First-principles data

Within HSE, Te$_{\mathrm{Se}}$ in GeAsSe [No. 52] (remark: a further charge may be stable) is found to have an only stable charge of 0.00 e.

Within HSE, Ge$_{\mathrm{Ti}}$ in rutile TiO$_{2}$ [No. 136] (remark: a further charge may be stable) is found to have an only stable charge of 0.00 e.

Within DD-RSH-CAM, O$_{\mathrm{Se}}$ in α-As$_{2}$Se$_{3}$ (4e site, 2-fold As coordination, ⟨d⟩ = 2.41 Å) (remark: a lower state may be missing) is found to have an only stable charge of 0.00 e.

Ga on Al's site in InAlP2 [P-4m2] was studied in DD-RSH-CAM, where its only stable charge equals 0.00 e.

Within r2SCAN+rVV10 with HSE06 band edges, O$_{\mathrm{Se}}$ in ordered Mg$_{0.5}$Zn$_{0.5}$Se [No. 115] (ordered alloy) is found to have an only stable charge of 0.00 e.

Be$_{\mathrm{Mg}}$ in ordered Mg$_{0.25}$Zn$_{0.75}$Se [No. 215] (ordered alloy) was studied in HSE, where its only stable charge equals 0.00 e.

Within r2SCAN+rVV10 with HSE06 band edges, Mo$_{\mathrm{Bi}}$ in BiSbTe$_{3}$ [No. 10] (ordered alloy) (remark: a further charge may be stable; this method missed its lab check) is found to have an only stable charge of 0.00 e.

Interstitial Li in rhombohedral YOF [R-3m] was studied in HSE (remark: the carriers may be the host's own; a lower state may be missing; a further charge may be stable; this method missed its lab check), where its only stable charge equals 1 e.

P$_{\mathrm{As}}$ in ordered AlSb$_{0.125}$As$_{0.875}$ [No. 216] (site 24g of an ordered alloy, 4 Al neighbours, ⟨d⟩ = 2.47 Å) was studied in r2SCAN with HSE06 band edges, where its only stable charge equals 0.00 e.

Within r2SCAN+rVV10 with HSE06 band edges, P$_{\mathrm{Bi}}$ in rhombohedral Bi$_{2}$Se$_{3}$ [No. 166] (remark: this method missed its lab check) is found to have an only stable charge of 0.00 e.

Within HSE, Gd$_{\mathrm{Al}}$ in ordered AlSb$_{0.5}$As$_{0.5}$ [No. 115] (ordered alloy) is found to have an only stable charge of 0.00 e.